Computed values

We ran DFT-HSE06 on HfNF (space group F-43m) (uniaxial [111] strain of -3.6%) and found that its computed lowest direct band-gap energy E_dir is 5.568 eV.
Experimentally, unstrained BaTiO3 (Pm-3m) has a band gap of 3.41 eV (thermal gap from high-temperature equilibrium conductivity (above 600 C), conductivity minimum vs PO2). We ran DFT-PBE on cubic BaTiO3 (space group Pm-3m) (under biaxial strain of +1% in the (111) plane) and found that its computed lowest direct band-gap energy E_dir is 1.791 eV.